1. monoclinic HfO2 (P21/c), B on Hf's site, charge 0, C1 symmetry, atom: the defect's B, with 3 O and 1 Hf as neighbours: r2SCAN meta-GGA ωE (stiffest axis, all other atoms clamped) 1136 cm⁻¹, Einstein-oscillator wavenumber ν̃_E for one atom vibrating along its second-stiffest axis in an otherwise rigid lattice 975 cm⁻¹, Einstein wavenumber along the softest principal axis (all other atoms fixed) 639 cm⁻¹
2. 4H-SiC (P6₃mc), silicon–hydrogen complex (Si(C)–Hᵢ), 4H polytype, charge +1, Cs symmetry, atom: the defect's H, with 3 Si as neighbours: r2SCAN meta-GGA ωE (stiffest axis, all other atoms clamped) 2149 cm⁻¹, Einstein-oscillator wavenumber ν̃_E for one atom vibrating along its second-stiffest axis in an otherwise rigid lattice 968 cm⁻¹, Einstein wavenumber along the softest principal axis (all other atoms fixed) 658 cm⁻¹